Within r2SCAN+rVV10, the Rb-Li-Bi compound Rb4Li8Bi3 in No. 164 is found to have a mass density of 3.21 g/cm3, a ΔE vs. competing phases of 23 meV/atom, an energy of cohesion of 2.06 eV per atom and a density of states at the Fermi level of 0.20 per eV per atom.
GaAl3P4 (gallium aluminum phosphide) in No. 31 was studied in r2SCAN, where its mass density equals 2.78 g/cm3, its ΔE vs. competing phases equals 9 meV/atom and its energy of cohesion equals 4.08 eV per atom.
Within r2SCAN+rVV10, Ca2MgCdS4 (calcium magnesium cadmium sulfide) in No. 123 is found to have a mass density of 3.42 g/cm3, a ΔE vs. competing phases of 68 meV/atom and an energy of cohesion of 4.28 eV per atom.
Ba2 K2 O6 in No. 199 was studied in r2SCAN, where its mass density equals 4.42 g/cm3, its ΔE vs. competing phases equals 53 meV/atom and its energy of cohesion equals 3.95 eV per atom.
Rb2Cu3AlS4 (rubidium copper aluminum sulfide) in No. 72 was studied in r2SCAN+rVV10, where its mass density equals 4.26 g/cm3, its ΔE vs. competing phases equals 5 meV/atom and its energy of cohesion equals 3.97 eV per atom.
YNiSi3 in Cmmm was studied in r2SCAN, where its mass density equals 4.74 g/cm3, its ΔE vs. competing phases equals -12 meV/atom, its energy of cohesion equals 5.26 eV per atom and its density of states at the Fermi level equals 0.25 per eV per atom.
Within r2SCAN+rVV10, RhIn31Sb32 in Cm is found to have a mass density of 5.71 g/cm3, an energy of cohesion of 2.93 eV per atom and a density of states at the Fermi level of 0.03 per eV per atom.
Within HSE06, Nd5Al3Ti3O18 (neodymium aluminum titanium oxide) in No. 12 is found to have a mass density of 6.24 g/cm3 and a ΔE vs. competing phases of 26 meV/atom.
In the lab, Nb2O5 (C2/c) shows a density of 5.29 g/cm³ (B, X-ray). In the lab, Nb2O5 (phase not stated) shows a cohesive energy of 6.85 eV per atom (atomization enthalpy at 298 K, from measured heats, thermochemical cycle). Nb2O5 (niobium oxide) in No. 15 was studied in r2SCAN, where its mass density equals 4.51 g/cm3, its ΔE vs. competing phases equals 6 meV/atom and its energy of cohesion equals 6.73 eV per atom.
Within PBEsol, Ti30WMo6N39 (titanium tungsten molybdenum nitride) in No. 162 is found to have a mass density of 6.30 g/cm3, a ΔE vs. competing phases of 37 meV/atom and a density of states at the Fermi level of 0.40 per eV per atom.
Within r2SCAN+U, Fe1 K2 O9 Si3 in No. 2 is found to have a mass density of 3.10 g/cm3 and a ΔE vs. competing phases of 46 meV/atom.
Within r2SCAN, Bi1 F3 In2 O3 in No. 29 is found to have a mass density of 7.50 g/cm3, a ΔE vs. competing phases of 31 meV/atom and an energy of cohesion of 4.19 eV per atom.
As1 Bi1 O5 Si1 in No. 2 was studied in r2SCAN, where its mass density equals 4.49 g/cm3, its ΔE vs. competing phases equals 66 meV/atom and its energy of cohesion equals 4.91 eV per atom.
Mg2HfTiN4 (magnesium hafnium titanium nitride) in No. 15 was studied in r2SCAN+rVV10, where its mass density equals 6.57 g/cm3, its ΔE vs. competing phases equals 26 meV/atom and its energy of cohesion equals 5.96 eV per atom.
Within PBEsol, the Li-Ir-In compound LiIrIn2 in No. 225 is found to have a mass density of 10.64 g/cm3, a ΔE vs. competing phases of -28 meV/atom and a density of states at the Fermi level of 0.37 per eV per atom.
Within r2SCAN+rVV10, Sr2CaF6 (strontium calcium fluoride) in No. 164 is found to have a mass density of 4.03 g/cm3, a ΔE vs. competing phases of 12 meV/atom and an energy of cohesion of 5.54 eV per atom.
GaAlS3 in Cmc21 was studied in r2SCAN+rVV10, where its mass density equals 3.28 g/cm3, its ΔE vs. competing phases equals 5 meV/atom and its energy of cohesion equals 4.24 eV per atom.
NiTa2O6 (nickel tantalum oxide) in No. 150 was studied in r2SCAN+U, where its mass density equals 8.70 g/cm3 and its ΔE vs. competing phases equals -34 meV/atom.
Within r2SCAN, Rb3GdSc2O6 in P63/mcm is found to have a mass density of 5.32 g/cm3, a ΔE vs. competing phases of 16 meV/atom and an energy of cohesion of 5.51 eV per atom.
Fe7Al2Si4 (iron aluminum silicide) in No. 191 was studied in r2SCAN, where its mass density equals 5.73 g/cm3, its ΔE vs. competing phases equals 113 meV/atom, its energy of cohesion equals 4.67 eV per atom and its density of states at the Fermi level equals 0.44 per eV per atom.
As measured, Bi2CuO4 (P4/ncc) has a density of 8.56 g/cm³. kusachiite (Bi2CuO4) was studied in r2SCAN, where its mass density equals 8.58 g/cm3, its ΔE vs. competing phases equals -25 meV/atom and its energy of cohesion equals 3.99 eV per atom.
Within r2SCANh, Ag16 F1 O47 Pd1 Ta15 in No. 1 is found to have a mass density of 9.18 g/cm3 and a ΔE vs. competing phases of 17 meV/atom.
Ba2SrMgTa2O9 in P63/mmc was studied in r2SCAN, where its mass density equals 7.06 g/cm3, its ΔE vs. competing phases equals 52 meV/atom and its energy of cohesion equals 6.53 eV per atom.
In the lab, MoB4 (P63/mmc) shows a density of 6.176 g/cm³. MoB4 (molybdenum boride) in No. 194 was studied in r2SCAN, where its mass density equals 5.62 g/cm3, its ΔE vs. competing phases equals 7 meV/atom, its energy of cohesion equals 6.34 eV per atom and its density of states at the Fermi level equals 0.11 per eV per atom.
Ba3GeO in R-3 was studied in r2SCAN+rVV10, where its mass density equals 4.98 g/cm3, its energy of cohesion equals 4.03 eV per atom and its density of states at the Fermi level equals 0.188 per eV per atom.
Within PBEsol, Hf2TiOs2Pd2 in I4/mmm is found to have a mass density of 14.86 g/cm3, a ΔE vs. competing phases of 67 meV/atom and a density of states at the Fermi level of 0.37 per eV per atom.
MoN2 (molybdenum nitride) in No. 194 was studied in r2SCAN+rVV10, where its mass density equals 7.30 g/cm3, its ΔE vs. competing phases equals 7 meV/atom and its energy of cohesion equals 5.68 eV per atom.
LiRa2BiSe in P63/mmc was studied in r2SCAN+rVV10, where its mass density equals 6.70 g/cm3, its ΔE vs. competing phases equals 8 meV/atom and its energy of cohesion equals 3.49 eV per atom.
Within r2SCAN, Ba2PdO3 (barium palladium oxide) in No. 71 is found to have a mass density of 6.78 g/cm3, a ΔE vs. competing phases of -59 meV/atom and an energy of cohesion of 4.98 eV per atom.
Within r2SCAN+rVV10, Ge1 In2 Se1 Te1 in No. 156 is found to have a mass density of 5.51 g/cm3, a ΔE vs. competing phases of 30 meV/atom and an energy of cohesion of 3.31 eV per atom.
Within r2SCAN, Pd3S2 in R32 is found to have a mass density of 7.41 g/cm3, a ΔE vs. competing phases of 116 meV/atom, an energy of cohesion of 3.90 eV per atom and a density of states at the Fermi level of 0.36 per eV per atom.
Within r2SCAN+rVV10, GdO (gadolinium oxide) in No. 156 is found to have a mass density of 8.29 g/cm3, a ΔE vs. competing phases of 91 meV/atom, an energy of cohesion of 6.62 eV per atom and a density of states at the Fermi level of 0.14 per eV per atom.